Computed values

1. CuPdO2 (Cmme): r²SCAN+U volume 12 A^3/atom
2. IrMnCsH$_6$ (P6$_3$22): DFT-r2SCAN volume 14 A^3/atom
3. WSn$_2$O$_7$ (P2$_1$): r²SCAN+rVV10 volume 12 A^3/atom
4. Zr2CuSi (I-4m2): DFT-r2SCAN volume 18 A^3/atom
5. MnLiC (Pbcm): DFT-r2SCAN volume 11 A^3/atom
6. BaZnTi2N4 (P4/nmm): r²SCAN+rVV10 volume 14 A^3/atom
7. TiCu3Au2 (P63/mmc): DFT-r2SCAN volume 15 A^3/atom
8. Pb$_2$Mg$_3$Na$_2$ (Ibam): DFT-r2SCAN volume 26 A^3/atom